DFT results

Crystal & Space group & Method & Energy of formation [eV per atom] \\
\hline
triclinic MgAl₂Si₃O₁₀ & P-1, No. 2 & r2SCAN & -3.0 \\